{"formula": "In2IrSc3", "sg": "Cmmm", "xc": "r²SCAN", "interband imaginary permittivity ε″ at 0.5 eV": 62, "interband imaginary permittivity ε″ at 0.75 eV": 47, "interband imaginary permittivity ε″ at 1 eV": 33, "interband imaginary permittivity ε″ at 1.25 eV": 25, "interband imaginary permittivity ε″ at 1.5 eV": 23, "interband imaginary permittivity ε″ at 2 eV": 17}
{"formula": "NpMnNa2Cl8", "sg": "P2/m", "xc": "r2SCAN+U", "mean atoms-in-molecules (AIM) basin volume for Na [Å3]": 9.4, "mean atoms-in-molecules (AIM) basin volume for Mn [Å3]": 12.2, "mean atoms-in-molecules (AIM) basin volume for Np [Å3]": 18.5, "mean atoms-in-molecules (AIM) basin volume for Cl [Å3]": 33.6}
{"formula": "Li4Y3US8", "sg": "R-3m", "xc": "r²SCAN", "first-neighbor distance r(Li–S) [Å]": 2.71, "first-neighbor distance r(Y–S) [Å]": 2.74, "first-neighbor distance r(U–S) [Å]": 2.78}
{"formula": "Zr2CO", "sg": "C2/c", "xc": "r²SCAN", "interband imaginary permittivity ε″ at 3 eV": 3.7, "interband imaginary permittivity ε″ at 5 eV": 6.4}
{"formula": "Ti5Zr", "sg": "P-62m", "xc": "r²SCAN", "remark": "metallic, and in good metals electrons carry most of the heat", "B/G": 2.53, "longitudinal wave speed cL [km/s]": 5.84, "shear wave velocity [km/s]": 2.97, "average sound speed v_avg [km/s]": 3.33, "Debye characteristic temperature [K]": 376, "amorphous limit of the lattice thermal conductivity [W/m·K]": 0.94}
{"formula": "Ga7Ag3", "sg": "C2/m", "xc": "r²SCAN", "E_f [eV atom⁻¹]": 0.09}
{"formula": "SnAuSc4O", "sg": "Cmcm", "xc": "r²SCAN", "optical reflectivity R at 450 nm [%]": 43, "optical reflectivity R at 550 nm [%]": 47, "optical reflectivity R at 633 nm [%]": 50, "optical reflectivity R at 650 nm [%]": 49}
{"formula": "TlReF6", "sg": "C2/m", "xc": "r2SCAN shifted to the HSE06 gap", "static index of refraction (electronic only)": 1.71, "high-frequency dielectric constant ε∞": 2.93, "n at 589 nm": 1.38, "double refraction at long wavelengths": 0.067, "Δn(589 nm)": 0.618, "optical absorption edge at 1 μm⁻¹ (direct transitions only) [eV]": 1.90}